Computed values

crystal & space group & functional & formation energy from the elements [eV/atom] \\
\hline
Mg2GeO4 & Fddd, no. 70 & r²SCAN & -2.48 \\